Relaxed structures from a DFT study of a Ga vacancy near the interface of pseudomorphic Al0.5Ga0.5N on GaN(0001)

They can include metastable forms and reference structures, such as a clean host or a free molecule. Learned potentials proposed many of the starting structures, and made any amorphous part.

A periodic cell (Al40Ga119N160, charge +1), relaxed in HSE06:
319
Lattice="12.7344 0 0 0 11.0283 0 0 0 25.6158" pbc="T T T"
N -0.001 1.841 0.726
N 3.181 1.839 0.681
N 6.37 1.842 0.721
N 9.545 1.839 0.676
N 1.588 4.6 0.673
N 4.779 4.599 0.721
N 7.955 4.595 0.68
N 11.14 4.599 0.721
N 12.73 7.35 0.676
N 3.185 7.352 0.721
N 6.365 7.352 0.679
N 9.55 7.354 0.723
N 1.592 10.11 0.725
N 4.775 10.108 0.673
N 7.959 10.112 0.723
N 11.135 10.107 0.673
Ga 1.595 0.923 1.321
Ga 4.776 0.914 1.313
Ga 7.962 0.922 1.337
Ga 11.129 0.914 1.313
Ga 0.003 3.689 1.327
Ga 3.178 3.683 1.313
Ga 6.372 3.68 1.339
Ga 9.543 3.675 1.325
Ga 1.585 6.434 1.323
Ga 4.781 6.438 1.337
Ga 7.953 6.43 1.326
Ga 11.144 6.437 1.337
Ga 3.194 9.191 1.327
Ga 6.363 9.187 1.324
Ga 9.552 9.193 1.338
Ga 12.721 9.185 1.313
N 1.591 0.922 3.308
N 4.776 0.914 3.279
N 7.959 0.92 3.299
N 11.133 0.913 3.278
N 0.002 3.688 3.287
N 3.178 3.685 3.279
N 6.366 3.677 3.301
N 9.548 3.675 3.292
N 1.588 6.438 3.293
N 4.776 6.436 3.299
N 7.955 6.431 3.292
N 11.141 6.436 3.299
N 3.191 9.192 3.288
N 6.364 9.189 3.292
N 9.549 9.191 3.3
N 12.723 9.189 3.279
Ga 3.187 1.843 3.872
Ga 6.366 1.838 3.918
Ga 9.548 1.839 3.921
Ga 12.726 1.842 3.866
Ga 1.591 4.602 3.919
Ga 4.774 4.598 3.918
Ga 7.958 4.595 3.926
Ga 11.138 4.597 3.918
Ga 3.184 7.354 3.919
Ga 6.369 7.353 3.925
Ga 9.546 7.351 3.921
Ga 12.73 7.354 3.922
Ga 1.588 10.105 3.868
Ga 4.778 10.11 3.919
Ga 7.956 10.109 3.921
Ga 11.138 10.109 3.919
N 3.391 1.962 5.809
N 12.526 1.959 5.804
N 1.588 9.869 5.807
N 6.372 1.839 5.885
N 9.542 1.839 5.886
N 1.591 4.608 5.889
N 4.781 4.604 5.885
N 7.958 4.594 5.889
N 11.134 4.601 5.885
N 3.188 7.348 5.887
N 12.725 7.346 5.888
N 6.37 7.353 5.888
N 9.544 7.352 5.886
N 4.783 10.106 5.888
N 7.957 10.11 5.886
N 11.132 10.105 5.888
Ga 4.818 0.887 6.548
Ga 7.957 0.914 6.525
Ga 11.098 0.887 6.547
Ga 0.004 3.732 6.547
Ga 3.179 3.736 6.547
Ga 6.369 3.676 6.523
Ga 9.546 3.676 6.523
Ga 1.59 6.449 6.526
Ga 4.787 6.437 6.525
Ga 7.958 6.429 6.523
Ga 11.127 6.435 6.524
Ga 3.233 9.172 6.548
Ga 6.379 9.184 6.525
Ga 9.536 9.183 6.525
Ga 12.68 9.17 6.548
N 4.782 0.915 8.488
N 7.958 0.917 8.483
N 11.134 0.914 8.487
N 3.183 3.688 8.488
N 6.366 3.675 8.483
N 9.55 3.675 8.481
N 12.733 3.687 8.489
N 1.59 6.435 8.483
N 4.777 6.435 8.483
N 7.958 6.433 8.48
N 11.137 6.435 8.483
N 3.19 9.186 8.491
N 6.366 9.191 8.482
N 9.549 9.191 8.484
N 12.725 9.186 8.488
N 1.592 0.919 8.748
Ga 6.377 1.841 9.129
Ga 9.539 1.842 9.126
Ga 3.237 1.87 9.136
Ga 12.681 1.868 9.138
Ga 1.592 4.603 9.136
Ga 4.785 4.603 9.129
Ga 7.959 4.598 9.12
Ga 11.128 4.603 9.128
Ga 3.187 7.341 9.13
Ga 12.728 7.342 9.127
Ga 6.371 7.354 9.123
Ga 9.544 7.353 9.125
Ga 1.589 10.048 9.14
Ga 4.783 10.106 9.137
Ga 7.957 10.108 9.127
Ga 11.135 10.106 9.137
N 3.192 1.845 11.085
N 6.365 1.837 11.082
N 9.551 1.84 11.076
N 12.723 1.841 11.09
N 1.593 4.598 11.082
N 4.773 4.595 11.082
N 7.96 4.596 11.073
N 11.138 4.595 11.081
N 3.181 7.35 11.082
N 0 7.352 11.077
N 6.369 7.354 11.075
N 9.546 7.351 11.08
N 1.588 10.099 11.092
N 4.777 10.111 11.082
N 7.955 10.108 11.081
N 11.143 10.111 11.082
Ga 1.592 0.92 11.713
Ga 4.779 0.916 11.733
Ga 7.96 0.919 11.716
Ga 11.132 0.916 11.733
Ga 3.182 3.683 11.733
Ga 6.37 3.678 11.715
Ga 9.545 3.676 11.726
Ga 12.732 3.685 11.722
Ga 1.588 6.435 11.73
Ga 4.779 6.435 11.716
Ga 7.955 6.431 11.724
Ga 11.14 6.435 11.716
Ga 3.19 9.187 11.723
Ga 6.367 9.187 11.728
Ga 9.548 9.19 11.717
Ga 12.725 9.184 11.734
N 1.621 0.937 13.661
N 4.745 0.902 13.691
N 7.988 0.937 13.665
N 11.11 0.902 13.691
N 0.029 3.696 13.667
N 3.152 3.66 13.691
N 6.397 3.694 13.664
N 9.519 3.659 13.687
N 1.56 6.417 13.689
N 7.928 6.416 13.687
N 4.805 6.452 13.665
N 11.172 6.452 13.665
N 3.214 9.208 13.668
N 6.336 9.173 13.689
N 9.58 9.208 13.665
N 12.702 9.173 13.691
Ga 0.001 1.84 14.288
Al 3.181 1.838 14.274
Ga 6.37 1.841 14.289
Al 9.547 1.839 14.275
Al 1.589 4.596 14.277
Ga 4.779 4.598 14.289
Al 7.957 4.595 14.273
Ga 11.142 4.598 14.289
Ga 3.186 7.353 14.29
Al 6.365 7.352 14.274
Ga 9.551 7.354 14.288
Al 12.731 7.351 14.276
Ga 1.593 10.112 14.289
Al 4.774 10.108 14.276
Ga 7.96 10.112 14.289
Al 11.139 10.108 14.276
N 3.15 1.82 16.166
N 9.517 1.82 16.167
N 0.028 1.855 16.241
N 6.395 1.856 16.242
N 1.558 4.577 16.168
N 4.803 4.612 16.242
N 7.925 4.577 16.166
N 11.17 4.612 16.242
N 6.334 7.334 16.166
N 12.701 7.334 16.168
N 3.211 7.369 16.243
N 9.578 7.37 16.241
N 1.619 10.127 16.241
N 4.742 10.091 16.168
N 7.987 10.127 16.242
N 11.109 10.091 16.168
Al 1.596 0.923 16.808
Ga 4.765 0.915 16.813
Al 7.963 0.923 16.808
Ga 11.132 0.915 16.813
Al 0.004 3.68 16.808
Ga 3.173 3.671 16.813
Al 6.372 3.68 16.808
Ga 9.54 3.672 16.812
Ga 1.581 6.429 16.814
Al 4.78 6.437 16.808
Ga 7.949 6.428 16.812
Al 11.146 6.437 16.808
Al 3.188 9.194 16.808
Ga 6.357 9.185 16.813
Al 9.555 9.194 16.808
Ga 12.724 9.186 16.813
N 1.625 0.94 18.7
N 7.992 0.94 18.7
N 0.033 3.697 18.7
N 6.4 3.697 18.7
N 4.808 6.454 18.7
N 11.175 6.454 18.7
N 3.216 9.211 18.7
N 9.584 9.211 18.7
N 4.742 0.902 18.769
N 11.11 0.902 18.769
N 3.151 3.659 18.769
N 9.518 3.659 18.769
N 1.559 6.416 18.77
N 7.926 6.416 18.768
N 6.334 9.173 18.769
N 12.702 9.173 18.769
Ga 0.007 1.844 19.338
Al 3.177 1.836 19.337
Ga 6.374 1.844 19.337
Al 9.544 1.836 19.336
Al 1.585 4.593 19.337
Ga 4.783 4.601 19.337
Al 7.952 4.593 19.336
Ga 11.15 4.601 19.337
Al 6.361 7.35 19.336
Al 12.727 7.35 19.336
Ga 3.191 7.358 19.337
Ga 9.558 7.358 19.337
Ga 1.599 10.115 19.338
Al 4.769 10.107 19.337
Ga 7.966 10.115 19.337
Al 11.136 10.107 19.337
N 3.147 1.819 21.23
N 9.515 1.819 21.229
N 1.556 4.576 21.229
N 7.923 4.576 21.228
N 6.332 7.333 21.228
N 12.698 7.333 21.228
N 4.74 10.09 21.229
N 11.107 10.09 21.229
N 0.029 1.857 21.299
N 6.396 1.857 21.298
N 4.805 4.614 21.298
N 11.172 4.614 21.298
N 3.213 7.371 21.298
N 9.58 7.371 21.297
N 1.621 10.128 21.299
N 7.988 10.128 21.297
Al 1.596 0.923 21.864
Ga 4.765 0.915 21.862
Al 7.963 0.923 21.863
Ga 11.131 0.915 21.861
Al 0.004 3.681 21.864
Ga 3.173 3.672 21.862
Al 6.372 3.681 21.863
Ga 9.539 3.672 21.861
Ga 1.581 6.429 21.86
Al 4.78 6.438 21.863
Ga 7.948 6.428 21.862
Al 11.146 6.438 21.863
Al 3.188 9.194 21.863
Ga 6.357 9.185 21.861
Al 9.554 9.194 21.863
Ga 12.723 9.185 21.861
N 1.626 0.941 23.763
N 4.741 0.901 23.823
N 7.993 0.94 23.759
N 11.107 0.901 23.823
N 0.033 3.698 23.761
N 3.149 3.658 23.823
N 6.402 3.698 23.759
N 9.515 3.658 23.822
N 1.557 6.416 23.82
N 7.924 6.415 23.823
N 4.81 6.455 23.759
N 11.175 6.455 23.759
N 3.217 9.211 23.761
N 6.333 9.171 23.821
N 9.583 9.211 23.759
N 12.699 9.172 23.823
Ga 0.003 1.843 24.38
Al 3.18 1.838 24.39
Ga 6.373 1.843 24.38
Al 9.544 1.838 24.39
Al 1.587 4.596 24.387
Ga 4.782 4.601 24.381
Al 7.954 4.595 24.393
Ga 11.144 4.601 24.38
Al 12.729 7.35 24.389
Ga 3.188 7.355 24.38
Al 6.363 7.351 24.392
Ga 9.554 7.356 24.383
Ga 1.596 10.112 24.38
Al 4.773 10.108 24.388
Ga 7.963 10.113 24.382
Al 11.136 10.107 24.388

A periodic cell (Al40Ga119N160, charge +1, net moment 4 μB), relaxed in HSE06:
319
Lattice="12.7344 0 0 0 11.0283 0 0 0 25.6158" pbc="T T T"
N 0 1.841 0.727
N 3.182 1.838 0.682
N 6.371 1.841 0.721
N 9.545 1.839 0.677
N 1.589 4.599 0.674
N 4.78 4.598 0.722
N 7.956 4.594 0.681
N 11.14 4.598 0.722
N 12.731 7.349 0.677
N 3.186 7.351 0.721
N 6.365 7.351 0.68
N 9.551 7.354 0.725
N 1.593 10.11 0.727
N 4.777 10.107 0.674
N 7.96 10.111 0.724
N 11.136 10.107 0.674
Ga 1.596 0.923 1.323
Ga 4.777 0.913 1.314
Ga 7.963 0.922 1.338
Ga 11.129 0.913 1.314
Ga 0.003 3.688 1.327
Ga 3.179 3.683 1.314
Ga 6.372 3.68 1.34
Ga 9.544 3.674 1.326
Ga 1.586 6.434 1.325
Ga 4.782 6.437 1.338
Ga 7.953 6.43 1.327
Ga 11.144 6.437 1.339
Ga 3.195 9.19 1.327
Ga 6.364 9.186 1.325
Ga 9.552 9.192 1.339
Ga 12.721 9.184 1.313
N 1.593 0.921 3.312
N 4.778 0.913 3.279
N 7.96 0.919 3.3
N 11.133 0.913 3.279
N 0.003 3.688 3.288
N 3.179 3.685 3.279
N 6.367 3.676 3.302
N 9.549 3.674 3.294
N 1.589 6.437 3.294
N 4.778 6.435 3.3
N 7.956 6.43 3.293
N 11.142 6.435 3.3
N 3.193 9.19 3.287
N 6.365 9.188 3.293
N 9.55 9.191 3.301
N 12.723 9.188 3.279
Ga 3.19 1.844 3.871
Ga 6.367 1.837 3.919
Ga 9.549 1.838 3.923
Ga 12.726 1.842 3.867
Ga 1.592 4.601 3.92
Ga 4.775 4.597 3.919
Ga 7.959 4.595 3.928
Ga 11.139 4.597 3.919
Ga 3.185 7.352 3.919
Ga 6.37 7.352 3.926
Ga 9.546 7.351 3.922
Ga 12.731 7.353 3.923
Ga 1.59 10.102 3.867
Ga 4.779 10.109 3.92
Ga 7.957 10.108 3.922
Ga 11.139 10.109 3.92
N 3.399 1.965 5.806
N 12.517 1.964 5.804
N 1.59 9.86 5.804
N 6.375 1.838 5.886
N 9.541 1.839 5.888
N 1.591 4.607 5.89
N 4.782 4.603 5.886
N 7.958 4.594 5.89
N 11.133 4.602 5.886
N 3.19 7.345 5.887
N 12.726 7.345 5.889
N 6.371 7.353 5.889
N 9.544 7.352 5.887
N 4.783 10.106 5.889
N 7.958 10.11 5.887
N 11.133 10.105 5.889
Ga 4.82 0.888 6.548
Ga 7.957 0.914 6.526
Ga 11.096 0.888 6.548
Ga 0.002 3.734 6.548
Ga 3.179 3.735 6.548
Ga 6.369 3.676 6.524
Ga 9.546 3.676 6.524
Ga 1.591 6.449 6.527
Ga 4.788 6.436 6.526
Ga 7.958 6.429 6.524
Ga 11.127 6.436 6.526
Ga 3.235 9.169 6.549
Ga 6.379 9.183 6.526
Ga 9.536 9.182 6.526
Ga 12.681 9.169 6.549
N 4.782 0.914 8.489
N 7.957 0.916 8.484
N 11.134 0.914 8.489
N 3.183 3.687 8.489
N 6.366 3.675 8.484
N 9.549 3.675 8.482
N 12.732 3.687 8.491
N 1.591 6.435 8.484
N 4.778 6.435 8.484
N 7.958 6.433 8.482
N 11.137 6.435 8.484
N 3.19 9.186 8.491
N 6.366 9.191 8.483
N 9.549 9.191 8.486
N 12.725 9.186 8.489
N 1.59 0.92 8.757
Ga 6.376 1.841 9.13
Ga 9.539 1.842 9.127
Ga 3.236 1.87 9.139
Ga 12.679 1.869 9.142
Ga 1.591 4.602 9.138
Ga 4.785 4.603 9.13
Ga 7.959 4.598 9.121
Ga 11.128 4.603 9.13
Ga 3.187 7.341 9.131
Ga 12.729 7.342 9.128
Ga 6.371 7.354 9.124
Ga 9.544 7.353 9.127
Ga 1.589 10.048 9.143
Ga 4.782 10.106 9.138
Ga 7.957 10.107 9.128
Ga 11.135 10.106 9.138
N 3.192 1.845 11.088
N 6.364 1.837 11.083
N 9.55 1.839 11.077
N 12.722 1.842 11.094
N 1.593 4.598 11.083
N 4.773 4.595 11.083
N 7.96 4.596 11.074
N 11.137 4.595 11.083
N 3.181 7.35 11.084
N 0 7.352 11.078
N 6.369 7.354 11.076
N 9.546 7.352 11.082
N 1.588 10.098 11.094
N 4.777 10.11 11.083
N 7.955 10.108 11.083
N 11.143 10.111 11.083
Ga 1.592 0.921 11.714
Ga 4.779 0.916 11.735
Ga 7.959 0.919 11.718
Ga 11.131 0.916 11.735
Ga 3.182 3.683 11.735
Ga 6.369 3.678 11.716
Ga 9.545 3.676 11.727
Ga 12.732 3.685 11.724
Ga 1.588 6.435 11.731
Ga 4.779 6.435 11.718
Ga 7.955 6.431 11.726
Ga 11.139 6.435 11.718
Ga 3.19 9.187 11.725
Ga 6.367 9.187 11.729
Ga 9.548 9.19 11.718
Ga 12.725 9.184 11.735
N 1.621 0.937 13.662
N 4.745 0.902 13.692
N 7.988 0.937 13.666
N 11.11 0.902 13.693
N 0.029 3.696 13.669
N 3.152 3.66 13.692
N 6.397 3.694 13.665
N 9.519 3.659 13.688
N 1.56 6.417 13.691
N 7.928 6.416 13.688
N 4.805 6.452 13.666
N 11.172 6.452 13.666
N 3.214 9.208 13.669
N 6.336 9.173 13.69
N 9.58 9.208 13.666
N 12.702 9.173 13.693
Ga 0.001 1.84 14.29
Al 3.181 1.838 14.276
Ga 6.37 1.841 14.291
Al 9.547 1.839 14.277
Al 1.589 4.596 14.278
Ga 4.779 4.598 14.291
Al 7.957 4.595 14.275
Ga 11.142 4.598 14.291
Ga 3.186 7.353 14.292
Al 6.365 7.352 14.275
Ga 9.551 7.354 14.289
Al 12.731 7.351 14.278
Ga 1.593 10.111 14.29
Al 4.774 10.108 14.278
Ga 7.96 10.111 14.29
Al 11.139 10.108 14.278
N 3.15 1.82 16.167
N 9.517 1.82 16.168
N 0.028 1.855 16.242
N 6.395 1.855 16.243
N 1.558 4.577 16.169
N 4.803 4.612 16.243
N 7.926 4.577 16.167
N 11.17 4.612 16.243
N 6.334 7.334 16.168
N 12.701 7.334 16.169
N 3.211 7.369 16.244
N 9.578 7.369 16.242
N 1.619 10.127 16.242
N 4.742 10.091 16.169
N 7.987 10.127 16.243
N 11.109 10.091 16.169
Al 1.596 0.923 16.81
Ga 4.765 0.914 16.814
Al 7.963 0.923 16.81
Ga 11.132 0.914 16.814
Al 0.004 3.68 16.809
Ga 3.173 3.671 16.814
Al 6.372 3.68 16.809
Ga 9.54 3.671 16.814
Ga 1.581 6.428 16.815
Al 4.78 6.437 16.81
Ga 7.949 6.428 16.813
Al 11.146 6.437 16.81
Al 3.188 9.194 16.81
Ga 6.357 9.185 16.814
Al 9.555 9.194 16.809
Ga 12.724 9.186 16.814
N 1.625 0.939 18.702
N 7.992 0.94 18.701
N 0.033 3.696 18.701
N 6.4 3.696 18.701
N 4.809 6.453 18.701
N 11.175 6.454 18.701
N 3.216 9.211 18.701
N 9.584 9.21 18.701
N 4.743 0.902 18.77
N 11.11 0.902 18.77
N 3.151 3.658 18.77
N 9.518 3.659 18.77
N 1.559 6.416 18.771
N 7.926 6.416 18.769
N 6.335 9.172 18.77
N 12.702 9.173 18.77
Ga 0.007 1.843 19.339
Al 3.177 1.835 19.338
Ga 6.375 1.844 19.338
Al 9.544 1.836 19.338
Al 1.585 4.592 19.338
Ga 4.783 4.601 19.338
Al 7.952 4.593 19.338
Ga 11.15 4.601 19.339
Al 6.361 7.349 19.337
Al 12.728 7.35 19.338
Ga 3.191 7.358 19.338
Ga 9.558 7.357 19.338
Ga 1.599 10.115 19.339
Al 4.769 10.107 19.338
Ga 7.966 10.115 19.338
Al 11.136 10.107 19.338
N 3.148 1.819 21.231
N 9.515 1.819 21.23
N 1.556 4.575 21.23
N 7.923 4.576 21.229
N 6.332 7.332 21.229
N 12.698 7.333 21.23
N 4.74 10.09 21.23
N 11.107 10.09 21.23
N 0.03 1.856 21.3
N 6.397 1.856 21.299
N 4.805 4.613 21.299
N 11.172 4.613 21.299
N 3.214 7.371 21.299
N 9.58 7.37 21.299
N 1.621 10.128 21.3
N 7.989 10.127 21.298
Al 1.596 0.923 21.866
Ga 4.765 0.914 21.863
Al 7.963 0.922 21.864
Ga 11.132 0.914 21.863
Al 0.004 3.68 21.865
Ga 3.174 3.671 21.863
Al 6.372 3.68 21.864
Ga 9.54 3.671 21.863
Ga 1.581 6.429 21.861
Al 4.781 6.437 21.864
Ga 7.948 6.428 21.864
Al 11.146 6.437 21.864
Al 3.188 9.194 21.865
Ga 6.357 9.185 21.862
Al 9.555 9.194 21.864
Ga 12.724 9.185 21.863
N 1.626 0.94 23.764
N 4.742 0.901 23.824
N 7.993 0.939 23.76
N 11.108 0.901 23.824
N 0.034 3.697 23.762
N 3.15 3.658 23.824
N 6.403 3.697 23.761
N 9.515 3.658 23.823
N 1.557 6.415 23.821
N 7.925 6.414 23.824
N 4.811 6.455 23.761
N 11.176 6.455 23.761
N 3.218 9.211 23.762
N 6.334 9.171 23.822
N 9.584 9.21 23.76
N 12.7 9.171 23.824
Ga 0.003 1.843 24.381
Al 3.181 1.838 24.391
Ga 6.374 1.843 24.381
Al 9.545 1.838 24.391
Al 1.588 4.596 24.389
Ga 4.783 4.6 24.382
Al 7.955 4.594 24.394
Ga 11.145 4.6 24.381
Al 12.73 7.349 24.39
Ga 3.189 7.354 24.381
Al 6.364 7.351 24.393
Ga 9.555 7.356 24.384
Ga 1.596 10.112 24.381
Al 4.774 10.107 24.389
Ga 7.964 10.113 24.383
Al 11.136 10.107 24.389

A periodic cell (Al40Ga119N160, net moment 3 μB), relaxed in HSE06:
319
Lattice="12.7344 0 0 0 11.0283 0 0 0 25.6158" pbc="T T T"
N 0 1.841 0.724
N 3.182 1.839 0.679
N 6.37 1.841 0.723
N 9.546 1.839 0.678
N 1.589 4.599 0.675
N 4.779 4.598 0.723
N 7.956 4.594 0.682
N 11.141 4.598 0.723
N 12.731 7.35 0.678
N 3.185 7.352 0.722
N 6.365 7.351 0.681
N 9.551 7.354 0.726
N 1.593 10.11 0.724
N 4.776 10.107 0.675
N 7.96 10.111 0.725
N 11.137 10.107 0.675
Ga 1.596 0.923 1.33
Ga 4.774 0.914 1.324
Ga 7.963 0.922 1.347
Ga 11.132 0.914 1.323
Ga 0.004 3.686 1.337
Ga 3.178 3.68 1.324
Ga 6.371 3.679 1.348
Ga 9.545 3.673 1.335
Ga 1.586 6.433 1.333
Ga 4.78 6.437 1.347
Ga 7.953 6.43 1.335
Ga 11.146 6.437 1.347
Ga 3.193 9.191 1.337
Ga 6.363 9.187 1.333
Ga 9.553 9.193 1.347
Ga 12.723 9.185 1.323
N 1.593 0.921 3.303
N 4.776 0.914 3.283
N 7.96 0.92 3.303
N 11.136 0.914 3.283
N 0.004 3.684 3.291
N 3.178 3.682 3.283
N 6.366 3.676 3.305
N 9.55 3.674 3.297
N 1.589 6.438 3.297
N 4.776 6.435 3.303
N 7.956 6.43 3.296
N 11.143 6.435 3.303
N 3.19 9.192 3.291
N 6.365 9.188 3.295
N 9.551 9.191 3.304
N 12.725 9.19 3.283
Ga -0.001 1.838 3.891
Ga 3.182 1.839 3.895
Ga 6.364 1.836 3.933
Ga 9.552 1.837 3.936
Ga 1.592 4.6 3.933
Ga 4.772 4.595 3.933
Ga 7.959 4.593 3.937
Ga 11.142 4.595 3.933
Ga 3.184 7.356 3.933
Ga 6.368 7.352 3.936
Ga 9.548 7.351 3.932
Ga 12.732 7.356 3.936
Ga 1.59 10.112 3.891
Ga 4.777 10.11 3.932
Ga 7.957 10.109 3.932
Ga 11.141 10.11 3.932
N 3.381 1.955 5.818
N 12.536 1.954 5.816
N 1.591 9.882 5.816
N 6.373 1.835 5.893
N 9.544 1.836 5.894
N 1.591 4.609 5.893
N 4.778 4.602 5.893
N 7.958 4.592 5.895
N 11.137 4.602 5.893
N 3.191 7.349 5.894
N 12.725 7.349 5.895
N 6.37 7.352 5.894
N 9.545 7.351 5.892
N 4.784 10.105 5.892
N 7.958 10.109 5.892
N 11.133 10.105 5.892
Ga 7.958 0.916 6.535
Ga 6.365 3.673 6.531
Ga 9.551 3.674 6.531
Ga 1.591 6.449 6.534
Ga 4.782 6.435 6.535
Ga 7.958 6.429 6.531
Ga 11.133 6.435 6.535
Ga 6.375 9.185 6.533
Ga 9.541 9.185 6.533
Ga 4.802 0.891 6.56
Ga 11.116 0.891 6.559
Ga 0.01 3.717 6.559
Ga 3.172 3.718 6.559
Ga 3.222 9.184 6.56
Ga 12.694 9.184 6.559
N 4.781 0.916 8.496
N 7.957 0.919 8.492
N 11.134 0.916 8.495
N 3.183 3.686 8.495
N 6.366 3.675 8.489
N 9.549 3.676 8.487
N 12.732 3.686 8.497
N 1.591 6.436 8.489
N 4.776 6.433 8.492
N 7.958 6.433 8.487
N 11.139 6.434 8.492
N 3.189 9.186 8.498
N 6.367 9.19 8.489
N 9.548 9.19 8.491
N 12.726 9.186 8.495
N 1.59 0.919 8.572
Ga 0.02 1.825 9.098
Ga 3.16 1.826 9.096
Ga 6.365 1.839 9.131
Ga 9.55 1.84 9.128
Ga 1.591 4.597 9.134
Ga 4.775 4.594 9.131
Ga 7.959 4.595 9.123
Ga 11.138 4.595 9.131
Ga 0 7.352 9.129
Ga 3.181 7.351 9.131
Ga 6.368 7.353 9.125
Ga 9.547 7.352 9.128
Ga 1.59 10.135 9.099
Ga 4.776 10.11 9.135
Ga 7.957 10.109 9.128
Ga 11.142 10.11 9.134
N 3.195 1.846 11.079
N 6.366 1.837 11.088
N 9.549 1.84 11.082
N 12.72 1.843 11.085
N 1.593 4.598 11.085
N 4.774 4.596 11.087
N 7.96 4.597 11.079
N 11.136 4.596 11.087
N 3.181 7.348 11.088
N -0.001 7.351 11.082
N 6.369 7.354 11.081
N 9.546 7.352 11.086
N 1.588 10.097 11.085
N 4.778 10.11 11.086
N 7.955 10.108 11.087
N 11.142 10.11 11.086
Ga 1.592 0.921 11.682
Ga 4.769 0.921 11.722
Ga 7.959 0.92 11.714
Ga 11.141 0.921 11.722
Ga 3.182 3.672 11.722
Ga 6.368 3.677 11.713
Ga 9.546 3.675 11.724
Ga 12.733 3.674 11.711
Ga 1.588 6.432 11.726
Ga 4.777 6.435 11.714
Ga 7.955 6.432 11.723
Ga 11.142 6.435 11.714
Ga 0 9.19 11.722
Ga 3.18 9.192 11.711
Ga 6.364 9.189 11.726
Ga 9.551 9.192 11.715
N 1.621 0.937 13.654
N 4.746 0.902 13.691
N 7.988 0.937 13.668
N 11.11 0.902 13.691
N 0.029 3.696 13.667
N 3.153 3.661 13.691
N 6.397 3.694 13.667
N 9.519 3.659 13.691
N 1.56 6.417 13.692
N 7.928 6.416 13.69
N 4.806 6.452 13.668
N 11.171 6.452 13.668
N 3.214 9.208 13.668
N 6.337 9.172 13.692
N 9.579 9.208 13.668
N 12.702 9.172 13.691
Ga 0.004 1.838 14.276
Al 3.179 1.837 14.263
Ga 6.368 1.84 14.284
Al 9.549 1.837 14.271
Al 1.589 4.595 14.269
Ga 4.776 4.597 14.283
Al 7.957 4.595 14.271
Ga 11.144 4.596 14.283
Ga 3.185 7.355 14.284
Al 6.365 7.352 14.271
Ga 9.552 7.354 14.284
Al 12.732 7.353 14.271
Ga 1.593 10.115 14.276
Al 4.773 10.109 14.27
Ga 7.96 10.111 14.285
Al 11.14 10.109 14.27
N 3.15 1.819 16.163
N 9.517 1.82 16.167
N 0.028 1.855 16.238
N 6.395 1.855 16.242
N 1.558 4.577 16.166
N 4.803 4.612 16.242
N 7.926 4.577 16.167
N 11.17 4.612 16.242
N 6.334 7.334 16.167
N 12.701 7.334 16.167
N 3.212 7.369 16.242
N 9.578 7.369 16.242
N 1.619 10.127 16.239
N 4.742 10.091 16.166
N 7.987 10.127 16.243
N 11.109 10.091 16.166
Al 1.596 0.923 16.801
Ga 4.764 0.915 16.806
Al 7.963 0.923 16.804
Ga 11.133 0.915 16.806
Al 0.004 3.679 16.802
Ga 3.173 3.67 16.806
Al 6.371 3.68 16.804
Ga 9.541 3.671 16.808
Ga 1.582 6.428 16.808
Al 4.779 6.437 16.804
Ga 7.949 6.428 16.808
Al 11.147 6.437 16.804
Al 3.187 9.194 16.802
Ga 6.357 9.186 16.808
Al 9.555 9.194 16.804
Ga 12.725 9.186 16.806
N 1.625 0.94 18.697
N 7.992 0.939 18.699
N 0.033 3.696 18.698
N 6.4 3.696 18.699
N 4.809 6.454 18.699
N 11.175 6.454 18.699
N 3.216 9.211 18.698
N 9.584 9.21 18.699
N 4.743 0.902 18.767
N 11.11 0.902 18.767
N 3.151 3.658 18.767
N 9.518 3.659 18.768
N 1.559 6.415 18.768
N 7.926 6.415 18.768
N 6.335 9.172 18.768
N 12.702 9.173 18.767
Ga 0.007 1.843 19.334
Al 3.177 1.835 19.333
Ga 6.374 1.843 19.334
Al 9.544 1.835 19.334
Al 1.585 4.592 19.333
Ga 4.782 4.6 19.334
Al 7.953 4.593 19.334
Ga 11.15 4.6 19.334
Al 6.361 7.349 19.334
Al 12.728 7.35 19.333
Ga 3.191 7.358 19.334
Ga 9.558 7.357 19.335
Ga 1.599 10.115 19.334
Al 4.769 10.107 19.334
Ga 7.966 10.115 19.334
Al 11.136 10.107 19.333
N 3.148 1.819 21.227
N 9.515 1.819 21.227
N 1.556 4.575 21.227
N 7.923 4.576 21.227
N 6.332 7.332 21.227
N 12.698 7.333 21.226
N 4.74 10.09 21.227
N 11.107 10.09 21.227
N 0.03 1.856 21.297
N 6.397 1.856 21.296
N 4.805 4.613 21.296
N 11.172 4.613 21.296
N 3.213 7.371 21.296
N 9.58 7.37 21.297
N 1.621 10.128 21.296
N 7.989 10.127 21.296
Al 1.596 0.923 21.864
Ga 4.765 0.914 21.862
Al 7.963 0.923 21.864
Ga 11.132 0.914 21.861
Al 0.004 3.68 21.863
Ga 3.173 3.671 21.862
Al 6.372 3.68 21.864
Ga 9.54 3.671 21.862
Ga 1.581 6.428 21.86
Al 4.78 6.437 21.864
Ga 7.948 6.428 21.863
Al 11.146 6.437 21.864
Al 3.188 9.194 21.863
Ga 6.357 9.185 21.862
Al 9.555 9.194 21.864
Ga 12.723 9.185 21.861
N 1.626 0.94 23.761
N 4.741 0.9 23.822
N 7.993 0.94 23.759
N 11.107 0.9 23.822
N 0.034 3.698 23.76
N 3.15 3.658 23.822
N 6.402 3.697 23.76
N 9.515 3.657 23.822
N 1.557 6.415 23.819
N 7.924 6.414 23.823
N 4.811 6.455 23.759
N 11.176 6.455 23.759
N 3.218 9.211 23.759
N 6.334 9.171 23.821
N 9.584 9.21 23.759
N 12.7 9.171 23.821
Ga 0.004 1.843 24.384
Al 3.18 1.838 24.393
Ga 6.373 1.843 24.386
Al 9.545 1.837 24.395
Al 1.588 4.596 24.392
Ga 4.782 4.6 24.386
Al 7.955 4.594 24.398
Ga 11.145 4.6 24.386
Al 12.73 7.35 24.394
Ga 3.188 7.355 24.385
Al 6.363 7.351 24.397
Ga 9.555 7.356 24.388
Ga 1.596 10.112 24.384
Al 4.773 10.107 24.392
Ga 7.964 10.113 24.387
Al 11.137 10.107 24.392
